Computed values

bare amorphous InGaZnO4 substrate, surface Zn atom (bonded to 3 O, and to F of the adsorbate; 1.5 Å below the adsorbate-free surface's top heavy atom) beside reacted HF (split into F (on In and Zn) and H (on O)), coverage 0.86 per nm² by r2SCAN on r2SCAN+rVV10 geometries (remark: one small patch, and a learned potential made the glass; other products may be lower) -> ground-state q_Bader(Zn) 1.32 e, Bader charge of Zn with the core hole (hole charge included) 1.92 e
clean Ru(0001), C atom (in C4CrO4; bonded to O and Cr, and to 2 Ru of the surface) of reacted Cr(CO)6 (split into C4CrO4 (on Ru) and 2 × CO (on Ru)), coverage 0.99 per nm² by PBEsol ΔSCF on r2SCAN+rVV10 geometries (remark: its lab check passed, but had no case like this; other products may be lower) -> BE(C 1s) relative to the Fermi edge with single-line experimental calibration 285.05 eV
quartz (silicon dioxide) (space group P3_221), H interstitial defect next to Mg incorporated on the Si sublattice (H_i–Mg_Si), charge 0, spin 1/2, about C1 symmetry, nucleus: O with 1 Si at 1.61 Å and 1 Mg at 1.89 Å, with the most spin by r2SCAN on HSE06 geometries (remark: in a test radical the isotropic part was over 25% off the all-electron value) -> a_iso(¹⁷O) -51.2 MHz, uniaxial hyperfine constant b of the oxygen-17 nucleus (A∥ = a + 2b) -70.8 MHz
ordered Hf0.5Zr0.5O2 (space group P-1), Cr incorporated on the Zr sublattice (Cr_Zr), an ordered alloy by DFT-r2SCAN -> net atomic charge of Cr from Bader analysis, defect charge state +2 2.28 e, net atomic charge of Cr from Bader analysis, defect charge state +1 2.18 e, net atomic charge of Cr from Bader analysis, defect charge state 0 2.06 e, net atomic charge of Cr from Bader analysis, defect charge state -1 1.88 e, net atomic charge of Cr from Bader analysis, defect charge state -2 1.48 e
hydrogen-covered (0001) face of 4H-SiC with bilayer-high surface steps, reaction SiH4(g) + H* → SiH3* + H2(g) (exchange with a surface group; the molecule's Si atom gives one of its own H atoms to the leaving group, and takes the surface's) at a surface C atom at a step's edge, 2.62 nm² cell by ωB97M-V//r2SCAN+rVV10 (remark: not checked against measurements; a higher saddle may lie on the way; the saddle covers only a later part of the step) -> ΔE‡ (from the adsorbed state) 3.51 eV, ETS − E(separated reactants) 3.25 eV, ΔE‡_rev (adsorbed products) 2.96 eV, overall activation energy, largest rise from any state to a later one, with desorption included 3.51 eV
otherwise H-covered diamond(111), reaction CH3* → CH2* + H* (decomposition of an adsorbed fragment; the group's H moves to a surface C atom that is two bonds from its site) at two neighbouring top atoms (C-CH3 and bare C), 0.88 nm² cell by HSE06-D3(BJ)//r2SCAN+rVV10 (remark: r2SCAN+rVV10 missed its lab check on barriers) -> activation energy Ea 1.26 eV, reverse barrier height 1.23 eV
gas-phase dissociative ionization e⁻ + MnCp(OH) → Mn(OH)⁺ + Cp + 2 e⁻ by PBE0-D3(BJ)//ωB97X-D3(BJ) (remark: not checked against measurements) -> thermodynamic threshold (T = 0 K) 10.66 eV
adsorbed MoF6 on a bare monoclinic HfO2 (-111) surface, coverage 0.76 per nm², intact by ωB97M-V//r2SCAN+rVV10 (remark: not checked against measurements; at best metastable, as a reacted form is lower in r2SCAN+rVV10) -> adsorption energy, negative when adsorption is favourable -2.73 eV